Computed values

transition-state theory on ωB97M-V//r²SCAN+rVV10 gives the reaction [CH3O3S]* + Hf(NMe2)4 → NMe2* + [CH3O3S]Hf(NMe2)3 (Hf(NMe2)4 = tetrakis(dimethylamido)hafnium) at a full inhibitor layer of methanesulfonic acid (bound by MeSO3H + OH* → CH3SO3* + H2O; 3.4 per nm²) on amorphous SiO₂ with 4.1×10¹⁴ OH/cm² (1.45 nm² periodic slab, gas held at 10 Pa) (remark: not checked against measurements; one patch of a glass that a learned potential made; the separated products may be too high; the slab has a lower form; with estimated vibrations) an activation energy from the local Arrhenius slope for gaseous product desorption at 250 °C of 0.97 eV and a log10 of the rate coefficient for desorption of the gaseous product in s⁻¹ at 250 °C of 11.8. transition-state theory on optB88-vdW//r²SCAN+rVV10 gives the reaction MoOF3* + H2 → MoHOF2* + HF on N-MoOF₃* on amorphous Si₃N₄ (4.3 NH₂ nm⁻², 4.3 NH nm⁻²) formed from MoOF₄ and N-H* by HF elimination (1.16 nm² periodic slab, gas held at 10 Pa) (remark: not checked against measurements; its edge-sharing tetrahedra may be unusually reactive; one patch of a glass that a learned potential made; the slab has a lower form; with estimated vibrations) an activation energy from the local Arrhenius slope for gaseous product desorption at 250 °C of 0.46 eV and a log10 of the rate coefficient for desorption of the gaseous product in s⁻¹ at 250 °C of 11.7.